{"compound": "reduced-density amorphous InGaZnO4 (ρ = 5.24 g cm⁻³)", "system": "In atom (bonded to 6 O; to 5 O without the defect; 2.53 Å from the defect) at interstitial H (charge -1; as a hydroxyl; nearest metals In at 2.4 Å, In at 2.5 Å, Zn at 2.6 Å, Zn at 2.8 Å and Ga at 3.1 Å)", "method": "HSE06 on r²SCAN geometries", "remark": "such values missed their lab check, which had only other elements; a learned potential made the glass; metals trap two of the electrons, and in HSE06 such forms are almost never as stable as charge +1; includes a lasting rearrangement of the glass", "¹¹⁵In C_Q [MHz]": -205}